Simulation summary

At the DFT-r2SCAN level, an O atom (neighbours Ga at 1.82 Å (which has 4 O), Zn at 1.90 Å (4 O), In at 2.10 Å (4 O); 3.04 Å from the defect) at an O vacancy (charge +1; the missing O was bonded to 1 In and 1 Ga; nearest metals Ga at 1.9 Å, In at 1.9 Å, In at 3.2 Å, Zn at 3.5 Å and Zn at 3.9 Å) in low-density non-crystalline InGaZnO4 (mass density 4.75 g/cm³) (remark: not checked against measurements; a learned potential made the glass; this form is never the stable one in HSE06) shows an isotropic ¹⁷O hyperfine coupling of -35.1 MHz, a principal ¹⁷O hyperfine value (smallest in size) of -21.3 MHz, a principal ¹⁷O hyperfine value (middle in size) of -21.7 MHz and a principal ¹⁷O hyperfine value (largest in size) of -62.5 MHz.

At the LAK on r2SCAN geometries level, an O atom (neighbours Ga at 1.84 Å (which has 3 O), Ga at 1.94 Å (5 O), Ga at 1.99 Å (6 O); 2.9 Å from the defect) at an O vacancy (charge +1; the missing O was bonded to 3 Ga; nearest metals Ga at 1.6 Å, Ga at 1.9 Å, Ga at 2.3 Å, Ga at 3.0 Å and Ga at 3.7 Å) in non-crystalline Ga2O3 (remark: not checked against measurements; a learned potential made the glass; this form is never the stable one in HSE06) shows an isotropic ¹⁷O hyperfine coupling of -45.5 MHz, a principal ¹⁷O hyperfine value (smallest in size) of -35.0 MHz, a principal ¹⁷O hyperfine value (middle in size) of -35.4 MHz and a principal ¹⁷O hyperfine value (largest in size) of -66.1 MHz.

According to HSE06 on r2SCAN geometries, an O atom (neighbours In at 2.15 Å (which has 6 O), In at 2.17 Å (6 O), In at 2.18 Å (5 O); 3.96 Å from the defect) at an O vacancy holding one H (charge 0; as H on metal; the missing O was bonded to 2 In and 1 Ga; nearest metals Ga at 1.6 Å, In at 2.2 Å, In at 2.7 Å, Ga at 3.1 Å and Ga at 3.4 Å) in amorphous indium gallium oxide with an atomic In:Ga ratio of 1:2 (remark: not checked against measurements; a learned potential made the glass; this form is never the stable one in HSE06) has an isotropic ¹⁷O hyperfine coupling of -109 MHz, a principal ¹⁷O hyperfine value (smallest in size) of -97.0 MHz, a principal ¹⁷O hyperfine value (middle in size) of -98.0 MHz and a principal ¹⁷O hyperfine value (largest in size) of -132 MHz.

At the HSE06 on r2SCAN geometries level, an O atom (neighbours Ga at 1.82 Å (which has 4 O), Ga at 1.90 Å (3 O), Ga at 1.95 Å (5 O); 3.29 Å from the defect) at an O vacancy holding one H (charge 0; as H on metal; the missing O was bonded to 2 Ga and 1 Zn; nearest metals Ga at 1.9 Å, Ga at 2.0 Å, Zn at 2.3 Å, Ga at 3.2 Å and Ga at 3.3 Å) in amorphous Ga-Zn oxide (Ga:Zn = 5:1) (remark: not checked against measurements; a learned potential made the glass; it may ionize in a larger cell; this form is never the stable one in HSE06) shows an isotropic ¹⁷O hyperfine coupling of -53.9 MHz, a principal ¹⁷O hyperfine value (smallest in size) of -44.8 MHz, a principal ¹⁷O hyperfine value (middle in size) of -45.1 MHz and a principal ¹⁷O hyperfine value (largest in size) of -71.7 MHz.